DFT results

Pb7S3Se3Te (space group Cm), neutral Te-on-Pb antisite (site 3 of 7), 42-atom cell, from the pure elements by MACE-MPA-0 (machine-learned potential) -> energy of formation 1.89 eV